K2NaAlP2 in Ibam, neutral Al monovacancy, Al-rich | r2SCAN+rVV10 | E_f (unrelaxed) 4.86 eV | change in net magnetic moment 3 Bohr magnetons
La3Ni4Ge4 in Immm, neutral Ni monovacancy, site 4j at 0.5 0 0.1, Ni-rich | r2SCAN | E_f (unrelaxed) 0.91 eV | change in net magnetic moment 0.0 Bohr magnetons
Y3Mg7Ru in P6_3/mmc, neutral Mg monovacancy, site 6h at 0.77 0.55 0.25, Mg-rich | r2SCAN | E_f (unrelaxed) 1.01 eV | change in net magnetic moment 0.0 Bohr magnetons
covellite CuS in P63/mmc, neutral S vacancy, site 4e at 0 0 0.06, S-rich | r2SCAN | E_f (unrelaxed) 2.44 eV | change in net magnetic moment 0.0 Bohr magnetons
CuTa2(P2O7)3 in P2_1/c, neutral O monovacancy, site 4e at 0.15 0.49 0.4, O-rich | r2SCAN | E_f (unrelaxed) 3.98 eV | change in net magnetic moment 0.0 Bohr magnetons
NiVO4 in C2/m, neutral O monovacancy, site 4i at 0.14 0 1.0, O-rich | r2SCAN+U | E_f (unrelaxed) 3.19 eV | change in net magnetic moment 2 Bohr magnetons
IrSn4 in I4_1/acd, neutral Ir monovacancy, Ir-rich | r2SCAN | E_f (unrelaxed) 2.34 eV | change in net magnetic moment 0.0 Bohr magnetons
Y2(CN2)3 (yttrium carbodiimide) in C2/m, neutral N monovacancy, site 4i at 0.01 0 0.24, N-rich | r2SCAN | E_f (unrelaxed) 3.92 eV